Simulation summary

compound, symmetry, system, functional, remark, step energy anisotropy β(this step)/β(step ∥ [1-11]), E_step per unit length (extrapolated to L → ∞ from terrace widths L = 4.4–13.3 Å) [meV/Å]
Mo, Im-3m, "ledge along [001] on the (110)-oriented surface, non-reconstructed, one atomic layer in height", DFT-PBEsol, the same calculation in r2SCAN+rVV10 missed its lab check, 1.29, 219.3